Calculated properties

r2SCAN gives SnTi2Ca2O8(110) [C2/m] (10.5 Å film) a CBM depth below vacuum of 2.90 eV.